low-density non-crystalline InGaZnO₄ (mass density 5.53 g/cm³), Ga atom (neighbours O at 1.82, 1.84, 1.85 and 1.99 Å; nearest metal Zn at 3.13 Å; 2.27 Å from the defect) at an O vacancy (charge +2; the missing O was bonded to 1 Ga and 2 Zn; nearest metals Zn at 2.2 Å, Ga at 2.3 Å, Zn at 2.5 Å, Zn at 3.1 Å and Ga at 3.7 Å) / r2SCAN meta-GGA (remark: such values missed their lab check; a learned potential made the glass) / ⁷¹Ga quadrupole coupling C_Q (eQV_zz/h): 29.5 MHz / quadrupole asymmetry parameter η: 0.49
a-Ga₂O₃, Ga atom (bonded to 4 O; to 5 O without the defect; 3.41 Å from the defect) at an O vacancy (charge 0; the missing O was bonded to 3 Ga; nearest metals Ga at 1.3 Å, Ga at 1.8 Å, Ga at 1.9 Å, Ga at 3.2 Å and Ga at 3.4 Å) / LAK on r2SCAN geometries (remark: such values missed their lab check; a learned potential made the glass; includes a lasting rearrangement of the glass; the sign means little, as η is near 1) / ⁷¹Ga quadrupole coupling C_Q (eQV_zz/h): -20.2 MHz
amorphous In-Ga-Zn oxide (In:Ga:Zn = 1:3:2), Ga atom (bonded to 5 O; 3.58 Å from the defect) at an O vacancy (charge 0; the missing O was bonded to 1 Ga and 3 Zn; nearest metals Zn at 1.4 Å, Ga at 1.6 Å, Zn at 2.0 Å, Zn at 2.0 Å and Ga at 3.1 Å) / HSE06 on r2SCAN geometries (remark: such values missed their lab check; a learned potential made the glass) / ⁷¹Ga quadrupole coupling C_Q (eQV_zz/h): 25.5 MHz